Ni₄MnDy [#216], u: 7.6, j: 1.3, double counting: fixed, bands: r2scan, kelvin: 600 / r2SCAN+DMFT at 600 K with U = 7.6 eV, J = 1.3 eV and a fixed double counting (remark: with mostly assumed scattering) / DMFT-calculated S²/ρ in the PM phase at 600 K 1.5 μW/(cm K²) / κel (DMFT, PM phase, T = 600 K) 19.0 W m-1 K-1
Fe₃Mn₁₅V₃Si₇ [#146], double counting: fixed, bands: r2scan, kelvin: 600 / r2SCAN+DMFT at 600 K with a fixed double counting (remark: with mostly assumed scattering) / DMFT-calculated S²/ρ in the PM phase at 600 K 10.0 μW/(cm K²) / κel (DMFT, PM phase, T = 600 K) 7.8 W m-1 K-1